## Li5Cu9Al2Si4 [Pmm2]
DFT (r2SCAN) results
net magnetic moment μ: 0.00 μB per atom

## Mn3Rb4F11 [Cmmm]
r²SCAN+U results
formation energy per atom: -3.00 eV/atom